Calculated properties

Compound	Space group	System	Functional	E_f [eV]
Al₄NiCoIr₂	P4/mmm	neutral aluminum antisite on the nickel site, relative to the pure elements, supercell of 32 atoms	MACE-MPA-0 (machine-learned potential)	1.45